Simulation summary

r2SCAN+rVV10 predicts that MgBe2N2 in I4/mmm has a magnetic moment per atom of 0.00 μB per atom.
DFT (r2SCAN) predicts that CsYMgF6 in Imma has a magnetic moment per atom of 0.00 μB per atom.